gas-phase dissociative ionization e⁻ + HfBr(NMe2) → HfBr + NMe2⁺ + 2 e⁻
functional: CCSD(T)//ωB97X-D3(BJ)
remark: not checked against measurements; the spin-orbit correction may lower a closed shell slightly too much; a ground state's spin is unsure; the ion is taken intact, though it has a lower isomer
thermochemical threshold energy at 0 K: 13.15 eV

Ag6 cluster on Ti(0001), adsorption only, no surface reaction
functional: RPBE
remark: the same calculation in r2SCAN+rVV10 missed its lab check; a larger cell may hold a lower, longer shape; the slab's magnetism may be an artefact
energy of the heaped or upright form less the flat-lying form: 0.98 eV

aluminum arsenide in #216, 1/2[1-10](111) slip, glide-type plane, not shuffle
functional: r²SCAN
remark: not checked against measurements
unstable stacking fault energy (also relaxed sideways): 1344 mJ/m²
fraction of the slip at the energy's maximum (also relaxed sideways): 0.25

2H-aluminum nitride, As-on-Al substitution, charge state +2, free-carrier scattering neglected, defect concentration 1 × 10²⁰ cm⁻³, T = 300 K, RTA
functional: r²SCAN + T-matrix and Boltzmann transport
remark: this method missed its lab check on dopants that give free carriers; the defect's scattering is probably a little low
phonon frequency (below which 50% of the heat is carried): 3.5 THz
phonon mean free path (below which 50% of the heat is carried): 460 nm

reaction Si(CF3)Cl(g) + e⁻ → SiCl(g) + CF3⁺(g) + 2e⁻
functional: PBE0-D3(BJ)//ωB97X-D3(BJ)
remark: not checked against measurements
thermochemical threshold energy at 0 K: 11.82 eV

V_O + 2 F near the a-SiO2/a-InGaZnO4 interface, at a depth of 2.2 Å in amorphous InGaZnO4 from interface 1
functional: r²SCAN
remark: one site in one model; shallow levels aren't counted
stable charge across the gap of amorphous InGaZnO4: 0.00 e

clean Si(001)-(2×1) apart from the reaction site, reaction AsH2* → AsH* + H* (decomposition of an adsorbed fragment; the group's H moves to a surface Si atom that is two bonds from its site, and its As atom bonds to a surface Si atom that is two bonds from its site) at the two atoms of one dimer (Si-AsH2 and Si-H), slab model with a 2.36 nm² lateral cell
functional: RPBE//r²SCAN+rVV10
remark: r2SCAN+rVV10 missed its lab check on barriers; a bare dimer is flat rather than buckled in some state; a spin crossing wasn't calculated
activation barrier: 0.94 eV

cation-codoped polar orthorhombic ZrO2 containing Sc (6.25% of cation sites) and Ta (6.25% of cation sites), stress-free, one Zr28Sc2Ta2O64 SQS, monodomain, 1 = long axis, 3 = polarization direction with fluorite as the nonpolar reference
functional: r²SCAN+rVV10
remark: not checked against measurements
elastic constant C44: 87 GPa
elastic constant C55: 88 GPa
elastic constant C66: 125 GPa

gaseous GaEt2Cl⁻, doublet, anion of: chlorodiethylgallium
functional: ωB97X-D3(BJ)
Hirshfeld charge on the Ga atom: 0.10 e
Hirshfeld charge on each ethyl ligand: -0.34 e
Hirshfeld charge on the Cl atom: -0.42 e
Hirshfeld spin population on the Ga atom: 0.70
Hirshfeld spin population on each ethyl ligand: 0.12
Hirshfeld spin population on the Cl atom: 0.06

gaseous InCl3
functional: ωB97M-V//r²SCAN+rVV10
remark: only r2SCAN+rVV10 has a lab check's verdict
dimerisation energy (per dimer, negative if bound): -1.32 eV

dissociation of adsorbed SiCH2CHCH2 into adsorbed CH2CHCH2 and Si on Co/Si-terminated CoSi(100)
functional: r²SCAN+rVV10//rev-vdW-DF2
remark: not checked against measurements; the slab's lower magnetic state isn't used
reaction energy (each species adsorbed separately): 0.02 eV

rhombohedral YOF in R-3m, interstitial B
functional: DD-RSH-CAM
remark: a lower state may be missing; this method missed its lab check
highest stable charge: 3 e
lowest stable charge: -3 e

sulfur on Ru sites in the RuAl(110) / Ta-terminated WC-type TaN(0001) coincidence interface, one solute per 1.51 nm² of interface, lattice-matched at 6:10 surface cells with a 24.7° twist, mismatch strain of 1.6% and -0.5% taken up by TaN
functional: r²SCAN
remark: not checked against measurements; an idealized interface, with no sites tried inside the TaN; the host has moments that may be an artifact; the conductor would break within itself first
free-surface segregation energy from a substitutional site in bulk RuAl (negative if bound) (solute on the RuAl fracture surface): -2.82 eV

Rh(CO)⁺ + NO + 2e⁻ channel in electron ionization of gas-phase Rh(CO)(NO)
functional: r²SCAN-D4//ωB97X-D3(BJ)
remark: not checked against measurements
thermochemical threshold energy at 0 K: 10.85 eV

non-crystalline In–Ga–Zn oxide with [In]:[Ga]:[Zn] = 2:1:2, O atom (of a hydroxyl; neighbours Zn at 1.93 Å (which has 4 O), Zn at 2.07 Å (4 O), In at 2.43 Å (5 O); H at 0.979 Å; 0.98 Å from the defect) at interstitial H (charge +1; as a hydroxyl; nearest metals Zn at 2.4 Å, Zn at 2.5 Å, In at 2.8 Å, Ga at 3.0 Å and In at 3.1 Å)
functional: LAK ΔSCF on r²SCAN geometries
remark: a learned potential made the glass; without the cell's charged background, about 0.2 eV higher per unit of positive charge
core-level O 1s binding-energy shift (relative to its element's mean in the defect-free film): 1.94 eV

amorphous SiO2 with 4.1 OH per nm², band of the bend of OH bonded to Si (mixed with the Si-O stretch of OH bonded to Si; the lower in wavenumber of 2 such; one mode per cell) at the reacting site before the step O-H* + O-SiCl3* → (O)2SiCl2* + HCl (earlier: SiCl4 binds at O-H and loses Cl as HCl), 1.5 nm² cell
functional: GGA-PBEsol
remark: not checked against measurements; one small patch, and a learned potential made the glass; rough, from few k-points
infrared intensity (per cell, summed over both in-plane directions): 48 km/mol